Calculated properties

Calculations on T2-MgAl2C2 (space group P-3m1) with HSE06 yield a calculated smallest valence-to-conduction band separation at the same k-point of 3.83 eV.